* monoclinic zirconia, C(O)–N(O) complex, O site (3 × Zr, 2.05–2.16 Å), q = +3: DFT-r2SCAN (remark: such values missed their lab check, which had only other elements) initial-state Zr 3d binding-energy shift from the perfect crystal (one atom 2.2 Å from the defect's centre) 0.79 eV, initial-state Zr 3d binding-energy shift from the perfect crystal (one atom 2.6 Å from the defect's centre) 0.50 eV, initial-state Zr 3d binding-energy shift from the perfect crystal (one atom 3.0 Å from the defect's centre) 0.69 eV, initial-state Zr 3d binding-energy shift from the perfect crystal (one atom 3.1 Å from the defect's centre) 0.78 eV, initial-state Zr 3d binding-energy shift from the perfect crystal (one atom 3.5 Å from the defect's centre) 0.68 eV